At the HSE06-D3(BJ) on r²SCAN+rVV10 geometries level, a parallel bilayer of boron phosphide on MoS2 sliding from AbA Bc to AbA Ca stacking (sites lettered from the bottom, anions in capitals, strained to a common lattice) (remark: not checked against measurements; only one of the two stackings is stable, so it can't switch) shows a change in the electrostatic potential step (vacuum above minus below) of -35.4 mV and a switchable 2D polarization (half the magnitude of the change in the vertical dipole per area) of 0.157 pC/m. At the HSE06-D3(BJ) on r²SCAN+rVV10 geometries level, an antiparallel PtS2 homobilayer switching from AbC AcB to AbC BaC stacking by interlayer sliding (εxx = εyy = +2%, atomic planes listed from the bottom, A/B/C for anions and a/b/c for cations) (remark: not checked against measurements) shows a change in the electrostatic potential step (vacuum above minus below) of -194.9 mV and a switchable 2D polarization (half the magnitude of the change in the vertical dipole per area) of 0.863 pC/m. At the HSE06-D3(BJ) on r²SCAN+rVV10 geometries level, an antiparallel bilayer of SnSe2 on GaSe sliding from AbbA BaC to AbbA CbA stacking (stacking listed bottom to top, anions in uppercase, layers strained to a common in-plane lattice constant) (remark: not checked against measurements) shows a change in the electrostatic potential step (vacuum above minus below) of 11.9 mV and a switchable 2D polarization (half the magnitude of the change in the vertical dipole per area) of 0.053 pC/m. At the rev-vdW-DF2 level, a bilayer of α-In2Se3-type In2S3 (fourfold side down) sliding from AbBcA BaAcB to AbBcA CbBaC stacking (sites lettered from the bottom, anions in capitals) (remark: not checked against measurements; rough, as the gap is nearly or fully closed; a layer's own planes slip at some shifts, so it may keep its form only by symmetry) shows a change in the electrostatic potential step (vacuum above minus below) of -5.1 mV and a switchable 2D polarization (half the magnitude of the change in the vertical dipole per area) of 0.022 pC/m. According to HSE06-D3(BJ) on r²SCAN+rVV10 geometries, a pair of identically oriented InSe monolayers undergoing interlayer slip from AbbA BccB to AbbA CaaC stacking (εxx = εyy = -2%, atomic planes listed from the bottom, A/B/C for anions and a/b/c for cations) (remark: not checked against measurements) has a change in the electrostatic potential step (vacuum above minus below) of 11.6 mV and a switchable 2D polarization (half the magnitude of the change in the vertical dipole per area) of 0.052 pC/m. At the LDA level, an α-In2Se3 homobilayer (both tetrahedrally coordinated sides at the outer surfaces) switching from AbBcA BaCcB to AbBcA CbAaC by interlayer sliding (εxx = εyy = +4%, atomic planes listed from the bottom, A/B/C for anions and a/b/c for cations) (remark: not checked against measurements; rough, as the gap is nearly or fully closed) shows a change in the electrostatic potential step (vacuum above minus below) of -82.4 mV, a switchable 2D polarization (half the magnitude of the change in the vertical dipole per area) of 0.365 pC/m and a peak interlayer shear stress of 484 MPa. According to HSE06-D3(BJ) on r²SCAN+rVV10 geometries, a stack of two identically oriented MoS2 monolayers gliding from the AbA BcB to the AbA CaC arrangement (compressive normal stress of 1 GPa across the layers, letters run bottom to top, capital letters denote anions) (remark: not checked against measurements) has a change in the electrostatic potential step (vacuum above minus below) of 129.6 mV and a switchable 2D polarization (half the magnitude of the change in the vertical dipole per area) of 0.574 pC/m. At the HSE06-D3(BJ) on r²SCAN+rVV10 geometries level, a parallel bilayer of MoSe2 sliding from AbA BcB to AbA CaC stacking (at +2% biaxial strain, sites lettered from the bottom, anions in capitals) (remark: not checked against measurements) shows a change in the electrostatic potential step (vacuum above minus below) of 106.3 mV and a switchable 2D polarization (half the magnitude of the change in the vertical dipole per area) of 0.471 pC/m. At the r²SCAN+rVV10 level, an antiparallel bilayer of ZrS2 on H-MoTe2 sliding from AbA BaC to AbA CbA stacking (stacking listed bottom to top, anions in uppercase, layers strained to a common in-plane lattice constant) (remark: not checked against measurements; rough, as the gap is nearly or fully closed) shows a change in the electrostatic potential step (vacuum above minus below) of -30.1 mV, a switchable 2D polarization (half the magnitude of the change in the vertical dipole per area) of 0.133 pC/m, an interlayer binding energy (in AbA CbA stacking) of 19.95 meV/Å², a sliding barrier (out of AbA CbA stacking) of 22.50 meV per unit cell, a sliding barrier per area (out of AbA CbA stacking) of 2.002 meV/Å² and a sliding barrier (out of AbA BaC stacking) of 8.57 meV per unit cell. At the HSE06-D3(BJ) on r²SCAN+rVV10 geometries level, bilayer H-MoTe2 at 0° twist with one layer sliding from the AbA BcB to the AbA CaC configuration (εxx = εyy = -4%, atomic planes listed from the bottom, A/B/C for anions and a/b/c for cations) (remark: not checked against measurements) shows a change in the electrostatic potential step (vacuum above minus below) of 64.2 mV and a switchable 2D polarization (half the magnitude of the change in the vertical dipole per area) of 0.284 pC/m. At the HSE06-D3(BJ) on r²SCAN+rVV10 geometries level, a stack of two identically oriented WS2 monolayers gliding from the AbA BcB to the AbA CaC arrangement (εxx = εyy = +4%, atomic planes listed from the bottom, A/B/C for anions and a/b/c for cations) (remark: not checked against measurements) shows a change in the electrostatic potential step (vacuum above minus below) of 117.9 mV and a switchable 2D polarization (half the magnitude of the change in the vertical dipole per area) of 0.522 pC/m. According to HSE06-D3(BJ) on r²SCAN+rVV10 geometries, a bilayer of WSSe (Se-W-S from the bottom) on MoSe2 sliding from AbA BcB to AbA CaC stacking (stacking listed bottom to top, anions in uppercase, layers strained to a common in-plane lattice constant) (remark: not checked against measurements) has a change in the electrostatic potential step (vacuum above minus below) of 78.2 mV and a switchable 2D polarization (half the magnitude of the change in the vertical dipole per area) of 0.346 pC/m.